DFT results

compound; symmetry; system; method; result
triclinic V2MoO8; P1, No. 1; gap: HSE06; the Bethe-Salpeter equation (on r2SCAN's bands); "S1 exciton binding energy (BSE) 1.270 eV; energy separation from S1 to the first bright excitonic state 338 meV; total oscillator strength of the first bright excitonic transition 0.53 per nm³; f_osc (first bright exciton, optimal polarization) 1.6 per nm³; exciton singlet–triplet splitting 189.8 meV"
cubic Ba2ZrSnO6; Fm-3m, No. 225; -; the Bethe-Salpeter equation (on r2SCAN's bands); "S1 exciton binding energy (BSE) 0.809 eV; energy separation from S1 to the first bright excitonic state 455 meV; energy difference ΔE between the first non-dark singlet state and the lowest singlet state 455 meV; total oscillator strength of the first bright excitonic transition 6.47 per nm³; f_osc (first bright exciton, optimal polarization) 6.5 per nm³; exciton singlet–triplet splitting 169.6 meV"
monoclinic aluminum orthoborate; C2/c, No. 15; gap: HSE06; the Bethe-Salpeter equation (on r2SCAN's bands); "S1 exciton binding energy (BSE) 0.666 eV; energy separation from S1 to the first bright excitonic state 0.000 meV; energy difference ΔE between the first non-dark singlet state and the lowest singlet state 0.000 meV; total oscillator strength of the first bright excitonic transition 1.83 per nm³; f_osc (first bright exciton, optimal polarization) 5.5 per nm³"
cubic K2LiAlF6; -; -; the Bethe-Salpeter equation (on r2SCAN's bands); "S1 exciton binding energy (BSE) 1.772 eV; energy separation from S1 to the first bright excitonic state 425 meV; total oscillator strength of the first bright excitonic transition 16.99 per nm³; f_osc (first bright exciton, optimal polarization) 17.0 per nm³; exciton singlet–triplet splitting 285.8 meV"